Compound  Symmetry  System  Functional  Magnetic moment of Cu [μB]
Co  Fm-3m  solute Cu on the (111) surface, unreconstructed, with the B step (close-packed, with a triangular microfacet), on the vicinal (332) surface with terraces 11.3 Å wide, one Cu per 7.3 Å of step, with Cu as an adatom on the terrace, in an hcp hollow  r2SCAN+rVV10 on rescaled PBEsol geometries  0.1